First-principles data

According to HSE06 + spin-orbit coupling, In0.1875Ga0.8125As0.6875Sb0.3125/Al0.5625Ga0.4375As0.375Sb0.625 on InP(001) has an electron barrier from the first layer into the second of 0.795 eV, a hole barrier from the first layer into the second of 0.00571 eV, a calculated first layer's gap of 0.569 eV and a calculated second layer's gap of 1.37 eV.
According to HSE06 + spin-orbit coupling, In0.125Al0.5625Ga0.3125N/Al0.5625Ga0.4375N on GaN(0001) has an electron barrier from the first layer into the second of 0.410 eV, a calculated first layer's gap of 3.78 eV and a calculated second layer's gap of 4.22 eV.